DFT results

At the DFT (PBE) level, Hg2K3RbO4 (Amm2) (remark: doubtful: it includes the strain energy of another functional's geometry) shows a K2HgO2–Rb2HgO2 mixing energy (I4/mmm endmembers as reference) of 6.986 meV/atom. At the DFT-LDA level, K4Mg4SbAs3 (I4mm) shows a KMgAs–KMgSb mixing energy (P4/nmm endmembers as reference) of 9.404 meV/atom. According to DFT (PBEsol), a neutral Ca-on-Ba antisite defect in OsCaBa2O6 (Fm-3m) (30-atom supercell) (remark: doubtful) has a DOS within ~0.4 eV of E_F of 0.569 states/eV per atom. According to PET-OMAD-S (machine-learned potential), a neutral Ga-on-Sc antisite in Sc2GaN3 (Immm) (30-atom cell, from the pure elements) has a formation energy E_f of 3.9 eV. At the PW91 level, YSbO4 (P2/c) shows an electron effective mass of 0.42 m_0. According to MACE-MPA-0 (machine-learned potential), a nanosheet of W2NbTaS8 has an alloy formation energy referenced to the corresponding NbWS4 and TaWS4 sheets of -2.842 meV/atom. According to PBE+D3(BJ), a nanosheet of Zn2PBr (R3m) (1L nanosheet) has a cleaving energy of 0.3 J/m2. According to r2SCAN meta-GGA, a Pb atom occupying an In lattice site (site 1 of 2) in In2ScYN4 (Cm) (12.5% Pb substitution) has a lattice parameter a of 11.06 Å, a unit-cell edge length b of 3.345 Å, a lattice parameter c of 5.745 Å, an average distance from the dopant site to its 6 nearest neighbors of 2.469 Å and a change in cell volume per atom of 1.738 %. At the DFT (PBEsol) level, a Pb atom occupying an In lattice site in GaAlIn2As3Sb (Pmm2) (sublattice concentration 1/8) (remark: doubtful) shows a substitution energy of 1.2 eV. According to r2SCAN meta-GGA, a (010)-oriented Cd2CaC3N6 surface (C2/m) (5.3 Å thick) has an ionisation energy of 5.4 eV. At the DFT-LDA level, TaZr2C2N (I4/mmm) (remark: doubtful: it includes the strain energy of another functional's geometry) shows a ΔH_f of -1.2 eV per atom. According to DFT (PBE), GaAl (P4/mmm) (remark: doubtful: the cell and its end members may not have kept one structure) has a ΔE_mix vs. Fm-3m Al and Fm-3m Ga of 44.14 meV/atom. According to DFT (PBEsol), a (11-20)-oriented PtSeTe surface (P3m1) (3.9 Å thick) has a mean NN distance of 2.502 Å, a film thickness t from the outermost nuclear positions of 2.705 Å and a min. internuclear distance of 2.497 Å. According to DFT-LDA, a (100)-oriented Co4Ru3 surface (C2/m) (12.4 Å thick) has a surface energy of 3.3 J/m2. According to r2SCAN+D3(BJ), a neutral P-site vacancy (next to 1 Al, 1 Ga and 2 In) in AlGaInP3 (Cm) (36-atom supercell) (remark: doubtful: the moment doesn't fit the electron count, so bands are partly filled on this k-mesh) has a net spin magnetisation per cell of 0.889 Bohr magnetons and a largest local magnetic moment (spin contribution) of 0.192 Bohr magnetons. According to DFT-LDA, a Cl atom occupying a S lattice site (next to 3 Mo) in MoTiS2Se2 (P3m1) (sublattice concentration 1/8) (remark: doubtful: it includes the strain energy of another functional's geometry) has a substitution energy of 0.4 eV.